Task: estimate the GGA-PBE result for Hg substituting for Al in In2GaAlO6 (R3) (1 in 4).
Answer: cell parameter a 5.337 Å, c-axis lattice parameter 14.12 Å, average nearest-neighbor distance at the 6-coordinate dopant site 2.286 Å and relative variation of the volume per atom 3.575 %

Task: estimate the GGA-PBEsol result for MoHfSi (Pnma).
Answer: cell parameter a 6.904 Å, b 3.458 Å, c-axis lattice parameter 8.137 Å, crystal density 10.34 g/cm³, mean nearest-neighbour (NN) spacing 2.566 Å and closest atom–atom distance 2.494 Å

Q: What does DFT-LDA give for zinc-blende Sn₀.₅Ge₀.₅?
A: The cell parameter a is 6.047 Å, the crystal density is 5.747 g/cm³, the mean nearest-neighbour (NN) spacing is 2.618 Å and the average bond length from Sn to its 4 closest atoms is 2.618 Å.

Q: What does GGA-PBEsol give for CdAg₂Li (Fm-3m)?
A: The cell parameter a is 6.460 Å, the crystal density is 8.255 g/cm³, the mean nearest-neighbour (NN) spacing is 2.797 Å and the closest atom–atom distance is 2.797 Å.

Q: What does PBE+D3(BJ) give for Cd at the Ga position (next to 3 Ge and 1 Se) in Ga₂GeSe (R3m) (1/32 substitution)?
A: The cell parameter a is 4.122 Å, the c-axis lattice parameter is 19.84 Å, the average nearest-neighbor distance at the 4-coordinate dopant site is 2.593 Å and the relative variation of the volume per atom is 0.690 %.

Task: estimate the PBE+D3(BJ) result for Cd at the Bi position in BiSbSe₃ (R3m) (doped with 7.69% cadmium and biaxially strained by -0.5% in the (0001) plane).
Answer: cell parameter a 4.065 Å, c-axis lattice parameter 28.43 Å, average nearest-neighbor distance at the 6-coordinate dopant site 2.879 Å and relative variation of the volume per atom 0.133 %

Task: estimate the GGA-PBEsol result for Ta at the Ti position in antiferrodistortive TiSrO₃ (1/8 substitution).
Answer: cell parameter a 5.518 Å, c-axis lattice parameter 7.855 Å, average nearest-neighbor distance at the 6-coordinate dopant site 1.972 Å and relative variation of the volume per atom 1.316 %

Q: What does GGA-PBE give for FeRuSr₂O₆ (Fm-3m) (remark: not the ground state)?
A: The cell parameter a is 7.883 Å.

Task: estimate the r²SCAN result for Cu substituting for Mg in MgZn3O4 (P3m1) (1 in 4).
Answer: cell parameter a 3.252 Å, c-axis lattice parameter 10.35 Å, average nearest-neighbor distance at the 4-coordinate dopant site 1.980 Å and relative variation of the volume per atom -0.086 %

Q: What does r²SCAN give for NiRuMo (C2/m)?
A: The cell parameter a is 9.612 Å, the b is 2.763 Å, the c-axis lattice parameter is 6.200 Å, the crystal density is 10.64 g/cm³, the mean nearest-neighbour (NN) spacing is 2.569 Å and the β (conventional cell) is 104.2 deg.

Task: estimate the GGA-PBEsol result for Bi substituting for Ca in cotunnite-type CaH2 (Pnma) (1 in 8).
Answer: cell parameter a 5.701 Å, b 3.598 Å, c-axis lattice parameter 6.706 Å, average nearest-neighbor distance at the 9-coordinate dopant site 2.479 Å and relative variation of the volume per atom 0.391 %

Task: estimate the PBE+D3(BJ) result for ordered BiTe₀.₅Se₀.₅ (P3m1).
Answer: cell parameter a 4.320 Å and c-axis lattice parameter 23.13 Å

Task: estimate the GGA-PBE result for γ-TiAl (P4/mmm).
Answer: cell parameter a 2.826 Å, c-axis lattice parameter 4.066 Å, crystal density 3.828 g/cm³, mean nearest-neighbour (NN) spacing 2.826 Å and closest atom–atom distance 2.826 Å
Experimentally, TiAl (tetragonal P4/mmm) has a = 2.831, c = 4.067 Å (phase in multiphase Ta-doped Ti-Al alloy, XRD Rietveld refinement). Experimentally, TiAl (γ, tetragonal, P4/mmm) has a density of 3.84 g/cm³.

Task: estimate the GGA-PBEsol result for IrPtSi2 (P21/m).
Answer: cell parameter a 5.420 Å, b 3.550 Å, c-axis lattice parameter 6.034 Å, crystal density 12.69 g/cm³, mean nearest-neighbour (NN) spacing 2.408 Å and β (conventional cell) 90.60 deg

Q: What does PBE+D3(BJ) give for Sn₃HfS₂Se₆ (P3m1)?
A: The cell parameter a is 3.768 Å and the c-axis lattice parameter is 23.98 Å.

Task: estimate the GGA-PBEsol result for Si at the P position in c-BP (1/27 substitution).
Answer: cell parameter a 4.525 Å, average nearest-neighbor distance at the 4-coordinate dopant site 2.007 Å and relative variation of the volume per atom 0.276 %

Task: estimate the DFT-LDA result for a thin (100)-oriented layer of In₃ScTe₄ (~8 Å thick).
Answer: cell parameter a 6.896 Å, b 8.217 Å, mean nearest-neighbour (NN) spacing 2.911 Å and distance between the outermost atomic planes 7.201 Å

Task: estimate the rev-vdW-DF2 result for Cl at the Te position (site 1 of 3) in ordered W₀.₅Mo₀.₅Se₀.₅Te₁.₅ (P3m1) (1/12 substitution).
Answer: cell parameter a 3.452 Å, c-axis lattice parameter 13.85 Å, average nearest-neighbor distance at the 3-coordinate dopant site 2.499 Å and relative variation of the volume per atom -1.109 %

Q: What does GGA-PBE give for Ti₃CN₂ (P-3m1)?
A: The cell parameter a is 3.024 Å and the c-axis lattice parameter is 7.415 Å.

Q: What does GGA-PBEsol give for NiPdSi₂ (Pmc2₁)?
A: The cell parameter a is 3.369 Å, the b is 5.847 Å, the c-axis lattice parameter is 5.350 Å, the crystal density is 6.972 g/cm³, the mean nearest-neighbour (NN) spacing is 2.325 Å and the closest atom–atom distance is 2.302 Å.

Task: estimate the GGA-PBEsol result for Fe₂BaPAs (I4mm).
Answer: cell parameter a 3.844 Å, c-axis lattice parameter 12.33 Å, crystal density 6.468 g/cm³, mean nearest-neighbour (NN) spacing 2.438 Å and closest atom–atom distance 2.186 Å

Task: estimate the r²SCAN result for Hg₂Cd₄S₃Se₃ (P1).
Answer: cell parameter a 4.269 Å, b 6.955 Å and c-axis lattice parameter 11.28 Å

Q: What does r²SCAN give for ordered Hg₀.₂₅Cd₀.₇₅S₀.₇₅Se₀.₂₅ (P3m1)?
A: The cell parameter a is 4.220 Å and the c-axis lattice parameter is 13.74 Å.

Task: estimate the GGA-PBE result for AlInYN₃ (Imm2).
Answer: cell parameter a 3.213 Å, b 4.725 Å, c-axis lattice parameter 9.648 Å, crystal density 6.183 g/cm³, mean nearest-neighbour (NN) spacing 2.192 Å and average bond length from Y to its 6 closest atoms 2.366 Å